Simulation summary

## Li3Ga2AlO6 (space group C2/m), (010) surface, 13.0 Å film
HSE06@PBE results
electron affinity χ: 2.6 eV

## SrSbSe₃ (space group #148), 2D sheet, layer number N = 1
HSE06@PBE results
electron affinity χ: 4.4 eV

## HfZrO4 (space group I41/a), (110) surface, 3.6 Å film
PBE results
electron affinity χ: 2.5 eV

## wurtzite GaAs (space group #186), (112̄0) surface plane, 12.2 Å thick layer
HSE06@PBE results
electron affinity χ: 3.8 eV
expt.: GaAs (F-43m): electron affinity = 4.07 eV (300 K)